[GAM] TiMnFeAl (F4̄3m), (110) face, 4.1 Å thin film (remark: doubtful): net spin moment = 0.89 μ_B/atom
[r2SCAN+D3(BJ)] CsRbHCl (R3m), (11-20) surface, 9.1 Å film: ionization energy = 3.76 eV
[HSE06 hybrid DFT] Ta2MnRu (P4/mmm): density of states within about 0.2 eV of the Fermi energy = 0.259 states/eV per atom, largest atomic spin magnetic moment = 0.004 μ_B
[DFT-LDA] GeSi₂ (P2/m), Al(Si) center (next to 2 Ge and 2 Si), 1 of 16 replaced (remark: doubtful: it includes the strain energy of another functional's geometry): substitution energy E_sub = 0.74 eV
[HSE06 hybrid DFT] LaRuSn, film, in (001) orientation,, about 10 Å thick, orientation given in the ordered crystal's axes, with cerium in place of the outermost lanthanum: workfunction = 2.86 eV
[GAM] β-boron oxide, (010) face, 9.2 Å thin film: EA = 0.99 eV
[MVS] TiF, sheet: density of states within about 0.4 eV of the Fermi energy = 0.408 states/eV per atom
[r2SCAN meta-GGA] La₄PtSeTe₂ (Imma): density of states within about 0.4 eV of the Fermi energy = 0.713 states/eV per atom
[PBEsol+DMFT] Sc2Co3Al (R-3m), neutral Al vacancy, 24-atom cell: largest long-lived d-shell local moment in the paramagnetic state = 0.448 μ_B, max. d-shell μ_inst = 1.488 μ_B
[HISS] Hf₃RhPd₂Al₃, film, in (101̄0) orientation,, about 12 Å thick, orientation given in the ordered crystal's axes, with platinum in place of the outermost palladium: density of states within about 0.2 eV of the Fermi energy = 0.475 states/eV per atom
[HSE06 hybrid DFT] Nb₁₁W₅ (Pm3̄m), V(W)[0] center (site 2 of 3), periodic cell with 32 atoms: density of states within about 0.4 eV of the Fermi energy = 0.881 states/eV per atom
[HSE06 hybrid DFT] iron digermanide (I4/mcm), Rh(Ge) center, 1 of 16 replaced (remark: doubtful: it includes the strain energy of another functional's geometry): substitution energy E_sub = -0.26 eV
[r2SCAN+rVV10] TlHfSe₂Cl (P2₁/m), (001) face, 8.5 Å thin film: γ_surf = 0.19 J m⁻²
[r2SCAN meta-GGA] HfSi2C3 (P3m1), In substituting for Si (site 3 of 4), 1 in 16: substitution energy E_sub = 3.33 eV
[r2SCAN+rVV10] CuAsSe₂ (Pnma), atomically thin sheet, 2L: ionization energy = 4.66 eV
[r2SCAN+SOC] Hf₆Zr₂N (Fm3̄m), (111) face, 20.6 Å thin film (remark: doubtful: it includes the strain energy of another functional's geometry): γ_surf = 1.89 J m⁻²